{"formula": "Cs2CaZn2Se3S", "sg": "Cm", "xc": "DFT-r2SCAN", "Hill-averaged shear modulus GH [GPa]": 17.53, "E_Hill [GPa]": 43.49, "ΔH_mix relative to Cs₂CaZn₂S₄ (C2/m) and Cs₂CaZn₂Se₄ (C2/m) [meV atom⁻¹]": 8.255, "Poisson's ratio νH in the Hill approximation": 0.240, "polycrystalline longitudinal elastic wave velocity vl [km/s]": 3.384, "polycrystalline transverse sound velocity [km/s]": 1.979}
{"formula": "CHf₂Ru₆", "sg": "Fm3̄m", "case": "neutral Hf vacancy defect (Vac_Hf), 36-atom host supercell", "xc": "TM", "N(E) within ~0.4 eV of EF [states/eV per atom]": 1.060}
{"formula": "SrZn₂", "sg": "P6₃/mmc", "case": "Al atom occupying a Zn lattice site (Al_Zn) (6-fold site), substituted fraction x = 1/24", "xc": "DFT-r2SCAN", "lattice constant a [Å]": 5.884, "unit-cell edge length c [Å]": 8.920, "mean dopant–neighbour distance over the 6 closest atoms [Å]": 2.748, "change in average atomic volume [%]": 0.224}
{"formula": "AuNi₈", "sg": "I4/mmm", "xc": "DFT-HSE06", "remark": "doubtful: the cell isn't fully relaxed", "E_form [eV atom⁻¹]": -0.09}